Calculated properties

Calculations on Ge_Au in alpha-TiAu (substitution level 1/16) with r2SCAN+SOC (remark: doubtful: it includes the strain energy of another functional's geometry) yield a substitution energy of 0.5 eV.
With DFT (LDA), we obtain for In_Hg (site 2 of 4) in Cd3Hg4STe6 (P1, #1) (substitution level 1/8) (remark: doubtful: it includes the strain energy of another functional's geometry) a substitution energy of 0.2 eV.
Calculations on Hg_Na in ordered Cs0.5K0.5NaTe (C2/m, #12) (substitution level 1/8) with N12 yield a substitution energy of 1.3 eV.
Calculations on Al_W in hexagonal WSi2 (substitution level 1/9) with PET-OMat-S (machine-learned potential) yield a substitution energy of 2.8 eV.
Calculations on Pb_In (site 2 of 3) in InTe (C2/m, #12) (substitution level 1/18) with OFR2 (remark: doubtful: it includes the strain energy of another functional's geometry) yield a substitution energy of 0.8 eV.
With r2SCAN+D3(BJ)-ATM, we obtain for Ge substituting for O in rock-salt CaO (Fm-3m) (1 in 27) a substitution energy of 10.9 eV.
Calculations on Ca_Sr (site 1 of 2) in Sr3Zr2RuO9 (P4/mmm, #123) (substitution level 1/6) with DFT-HSE06 yield a substitution energy of 0.6 eV.
With DFT-r2SCAN, we obtain for Tl_Cd (site 5 of 5) in Cd5ZnSe5Te (Pmm2, #25) (substitution level 1/10) (remark: doubtful) a substitution energy of 1.4 eV.
Calculations on Pb_Ta in Ta2GaC MAX phase (P63/mmc, #194) (substitution level 1/16) with DFT-PBEsol yield a substitution energy of 5.2 eV.
Calculations on Si_O (6-fold site) in Ba3SrNb2O9 (P-3m1, #164) (substitution level 1/18) with MACE-MPA-0+D3(BJ) (machine-learned potential) yield a substitution energy of 8.0 eV.
Calculations on Na_Ca (site 2 of 3) in Ca5AuSi2 (Fmmm, #69) (substitution level 1/20) with DFT-r2SCAN yield a substitution energy of 1.0 eV.
Calculations on S substituting for Se in tetradymite-type Sb2SeTe2 (R-3m) (1 in 13) with rVV10 yield a substitution energy of -0.1 eV.
With PET-MAD-S 1.6 (machine-learned potential), we obtain for Zr_Sc in ScNi4As2 (P42/mnm, #136) (substitution level 1/4) a substitution energy of 0.2 eV.
With DFT-PBEsol, we obtain for Pb_Ga (next to 2 As and 2 Se) in AgGa3As2Se2 (P-4m2, #115) (substitution level 1/12) a substitution energy of 1.4 eV.
With vdW-DF2, we obtain for Se_As (site 2 of 2) in ordered InP0.4As0.6 (F222, #22) (substitution level 1/9) a substitution energy of -0.3 eV.
With DFT-r2SCAN, we obtain for Ti_La in La2BiO2 (I4/mmm, #139) (substitution level 1/10) a substitution energy of 2.5 eV.
Calculations on Au_Hg in beta-HgS (substitution level 1/27) with PET-OMat-S (machine-learned potential) yield a substitution energy of 0.9 eV.
With DFT-r2SCAN, we obtain for Al_Hg (site 2 of 2) in ordered Hg0.75Zn0.25Se (I-42m, #121) (substitution level 1/12) a substitution energy of -1.2 eV.
Calculations on Ta substituting for Hf in CuBiHfS4 (Imma) (1 in 4) with r2SCAN+D3(BJ)-ATM yield a substitution energy of 2.3 eV.
With DFT-r2SCAN, we obtain for Ni_Rh in RuRhAl2 (Fm-3m, #225) (substitution level 1/8) (remark: doubtful) a substitution energy of 0.8 eV.
Calculations on Ga substituting for Ge in Y2GeMoO8 (I-4) (1 in 4) with DFT-r2SCAN yield a substitution energy of 2.2 eV.
Calculations on Sb_Te in Ca4BiTe2Br (I4/mmm, #139) (substitution level 1/10) with DFT (LDA) yield a substitution energy of 2.0 eV.
Calculations on Ti substituting for Hf in HfPd3 (Pm-3m) (1 in 8) with DFT (LDA) (remark: doubtful: it includes the strain energy of another functional's geometry) yield a substitution energy of 0.9 eV.
With DFT-HSE06, we obtain for N_O (3-fold site) in LuBiO4 (C2/c, #15) (substitution level 1/16) a substitution energy of 4.9 eV.
With r2SCAN+D3(BJ), we obtain for As_S (site 1 of 5) in Sn3Pt2S10 (C2/m, #12) (substitution level 1/30) a substitution energy of 2.3 eV.
Calculations on As_Sn in Cu2Sn (P4/nmm, #129) (substitution level 1/8) with DFT-PBEsol (remark: doubtful) yield a substitution energy of 0.3 eV.
Calculations on F_O (site 4 of 4) in Ba2Nb5O9 (P4/mmm, #123) (substitution level 1/18) with DFT-r2SCAN yield a substitution energy of 1.1 eV.
Calculations on Sn_In (next to 3 As and 1 P) in ordered In0.4Ga0.6P0.2As0.8 (Cm, #8) (substitution level 1/6) with DFT-HSE06 (remark: doubtful: it includes the strain energy of another functional's geometry) yield a substitution energy of 1.5 eV.
With PET-OMat-S (machine-learned potential), we obtain for Re_In in corundum-type In2O3 (substitution level 1/16) a substitution energy of 2.2 eV.
With DFT-PBEsol, we obtain for Ag_Cd (site 2 of 2) in CdZn2S3 (Cm, #8) (substitution level 1/6) a substitution energy of 1.8 eV.
Calculations on Te_Sb in Al6PAs4Sb (Pm, #6) (substitution level 1/4) with DFT-r2SCAN (remark: doubtful) yield a substitution energy of 0.3 eV.
Calculations on Sb_Hf in Hf2TiSe4Te2 (C2/m, #12) (substitution level 1/6) with r2SCAN+D3(BJ) yield a substitution energy of 3.7 eV.